Simulation summary

AsP2Pd8 (C2/m) by r2SCAN -> absorption cross section per unit volume of a small sphere in water from 400 to 700 nm 18 μm²/μm³, absorption cross section per unit volume of a small sphere in water from 700 to 1350 nm 5.4 μm²/μm³
AsSY (I4/mmm) by r2SCAN -> absorption cross section per unit volume of a small sphere in water from 400 to 700 nm 24 μm²/μm³, absorption cross section per unit volume of a small sphere in water from 700 to 1350 nm 3.8 μm²/μm³